La2GeTe (P6_3/mmc, No. 194) / r²SCAN / calculated E_gap: 0.00 eV
LuSeBr (Pmmn, No. 59) / r2SCAN+rVV10 / atomic volume: 29.0 Å3/atom
CsCoF4 (P4/mmm, No. 123) / r2SCAN+U / heat of formation: -2.54 eV atom⁻¹
CsLiLu2Se4 (R-3m) / r2SCAN+rVV10 / atomic volume: 26.1 Å3/atom